Within rev-vdW-DF2//r²SCAN+rVV10, RuO4 adsorbed on a full inhibitor layer of acetic acid (bound by AcOH → C2H3O2* + ½ H2; 5.6 per nm²), less one molecule per cell, on bare TiN(100) (1.78 nm² cell) (remark: not checked against measurements; its electronic state is in doubt) is found to have an E_ads of the molecule (negative = bound) of -4.29 eV.

H2 adsorbed on a full inhibitor layer of N,N-dimethylaniline (bound by PhNMe2 → C8H10N* + ½ H2; 2.0 per nm²) on bare W(110) (1.48 nm² cell) was studied in rev-vdW-DF2//r²SCAN+rVV10 (remark: r2SCAN+rVV10 missed its lab check on layers' densities and losses), where its E_ads of the molecule (negative = bound) equals -0.07 eV.